First-principles data

Task: estimate the mBEEF result for tetragonal HfPt2Ag (P4/mmm, tetragonal).
Answer: density of states within about 0.4 eV of the Fermi energy 0.266 states/eV per atom

Task: estimate the DFT-r2SCAN result for tetragonal Ti3MnRh2 (P4/mmm, tetragonal).
Answer: density of states within about 0.4 eV of the Fermi energy 0.701 states/eV per atom

Q: What does HSE12s give for monoclinic Hf3CuZn8 (Cm, monoclinic)?
A: The density of states within about 0.4 eV of the Fermi energy is 0.502 states/eV per atom.

Q: What does DFT-HSE06 give for Hf substituting for Ta in TaAu5 (Amm2) (1 in 6)?
A: The density of states within about 0.4 eV of the Fermi energy is 0.393 states/eV per atom.

Q: What does BEEF-vdW give for magnesium substituting for zinc in hexagonal Ti2TaZn6 (P6/mmm, hexagonal) (1 in 18)?
A: The density of states within about 0.4 eV of the Fermi energy is 0.715 states/eV per atom.

Task: estimate the DFT-r2SCAN result for S substituting for Te (next to 1 Ti and 2 Zr) in ZrTiTe4 (P2/m) (1 in 16).
Answer: density of states within about 0.4 eV of the Fermi energy 0.377 states/eV per atom

Task: estimate the DFT-PBEsol result for P substituting for Se (site 1 of 2) in Pd5Se4 (P21/c) (1 in 16).
Answer: density of states within about 0.4 eV of the Fermi energy 0.438 states/eV per atom

Q: What does DFT-PBEsol give for a neutral Sn-on-K antisite in K2TaSnO6 (Fm-3m) (30-atom cell)?
A: The density of states within about 0.4 eV of the Fermi energy is 0.004 states/eV per atom.

Task: estimate the HISS result for Cr4AlB6 (Cmmm).
Answer: density of states within about 0.4 eV of the Fermi energy 0.201 states/eV per atom

Q: What does SG4 give for a neutral Nb interstitial in NbTi2Si2C5 (P3m1) (30-atom cell) (remark: doubtful: the cells may differ in a second way, such as a distortion that only some of them made, so their differences needn't come from the stated change)?
A: The density of states within about 0.4 eV of the Fermi energy is 0.203 states/eV per atom.

Q: What does DFT-HSE06 give for Mg3Rh3Bi (R-3m)?
A: The density of states within about 0.4 eV of the Fermi energy is 0.357 states/eV per atom.

Task: estimate the mBEEF result for trigonal La7YCo3 (P3, trigonal).
Answer: density of states within about 0.4 eV of the Fermi energy 1.104 states/eV per atom